- Zr$_{6}$CI$_{12}$ (space group R$\bar{3}$, no. 148): r2SCAN+rVV10 n(Zr 4d) per atom summed over filled states 3.0, occupied Zr 4d band center relative to the valence band maximum -3.31 eV, n(C 2p) per atom summed over filled states 3.2, occupied C 2p band center relative to the valence band maximum -4.44 eV, n(I 5p) per atom summed over filled states 5.2, occupied I 5p band center relative to the valence band maximum -3.95 eV
- PaTl$_{2}$Sb$_{2}$Se$_{6}$ (space group C2/m, no. 12): r2SCAN+rVV10 n(Tl 6s) per atom summed over filled states 1.9, occupied Tl 6s band center relative to the valence band maximum -5.51 eV, n(Tl 6p) per atom summed over filled states 1.0, n(Pa 6d) per atom summed over filled states 2.4, n(Pa 5f) per atom summed over filled states 1.8, occupied Pa 5f band center relative to the valence band maximum -0.94 eV
- Cs2Rh3S4 (space group Fmmm): r2SCAN+rVV10 n(Cs 5p) per atom summed over filled states 6.0, occupied Cs 5p band center relative to the valence band maximum -8.82 eV, n(Rh 4d) per atom summed over filled states 8.0, occupied Rh 4d band center relative to the valence band maximum -2.48 eV, n(S 3p) per atom summed over filled states 4.6, occupied S 3p band center relative to the valence band maximum -3.75 eV
- ScZr2Ru4Ga (space group R-3m): r²SCAN n(Ga 4s) per atom summed over filled states 1.1, centroid of the occupied Ga 4s PDOS (E$_{F}$ = 0) -7.06 eV, n(Ga 4p) per atom summed over filled states 2.2, centroid of the occupied Ga 4p PDOS (E$_{F}$ = 0) -3.30 eV
- Cu$_{2}$LaAs$_{2}$O$_{4}$Se$_{2}$ (space group C2/m, no. 12): r²SCAN n(La 5d) per atom summed over filled states 1.1, centroid of the occupied La 5d PDOS (E$_{F}$ = 0) -4.37 eV, n(La 4f) per atom summed over filled states 0.2, centroid of the occupied La 4f PDOS (E$_{F}$ = 0) -3.19 eV, n(Cu 3d) per atom summed over filled states 9.7, centroid of the occupied Cu 3d PDOS (E$_{F}$ = 0) -2.27 eV
- ordered Cs$_{0.5}$K$_{0.5}$H$_{2}$ (space group P1, no. 1): r²SCAN n(Cs 5p) per atom summed over filled states 6.0, occupied Cs 5p band center relative to the valence band maximum -8.33 eV, n(K 3p) per atom summed over filled states 6.0, occupied K 3p band center relative to the valence band maximum -13.45 eV, n(H 1s) per atom summed over filled states 1.3, occupied H 1s band center relative to the valence band maximum -2.70 eV
- GaIrRhFe (space group F$\bar{4}$3m, no. 216): r²SCAN n(Fe 3d) per atom summed over filled states 6.4, centroid of the occupied Fe 3d PDOS (E$_{F}$ = 0) -4.38 eV, n(Rh 4d) per atom summed over filled states 8.4, centroid of the occupied Rh 4d PDOS (E$_{F}$ = 0) -3.44 eV, n(Ir 5d) per atom summed over filled states 8.1, centroid of the occupied Ir 5d PDOS (E$_{F}$ = 0) -3.68 eV
- GaBr$_{2}$F (space group Pnna, no. 52): r2SCAN+rVV10 n(Ga 4s) per atom summed over filled states 0.8, occupied Ga 4s band center relative to the valence band maximum -6.88 eV, n(Ga 4p) per atom summed over filled states 0.8, occupied Ga 4p band center relative to the valence band maximum -3.01 eV, n(Br 4p) per atom summed over filled states 5.3, occupied Br 4p band center relative to the valence band maximum -1.20 eV